- K4Au2PBi (#38), -1% uniaxial strain along [100]: LMBJ electron effective mass m* 0.43 m_e
- SnLiRbF6 (#149): PBEsol electron effective mass m* 0.79 m_e
- 4H-SiC, +1.2% shear strain between [1-100] and [0001]: PBEsol (remark: doubtful) electron effective mass m* 0.35 m_e; vs lab value: unstrained SiC (4H, P63mc): electron mass = 0.36 m_e (300 K)
- HfO2 (#31): HSE06 electron effective mass m* 1.05 m_e